Computed values

formula  symmetry  case  theory  isomer shift against InSb (Sb) [mm/s]  quadrupole coupling (Sb) [mm/s]  field gradient Vzz (Sb) [×10²¹ V/m²]  field gradient's asymmetry (Sb)
rhombohedral CuSbAsTe  R-3m  121Sb Mössbauer resonance  r2SCAN+rVV10  -3.06  5.60  -12.8  0.00
tetragonal FePd9Sb2  P4/mmm  121Sb Mössbauer resonance  r2SCAN  0.61  -0.29  0.66  0.00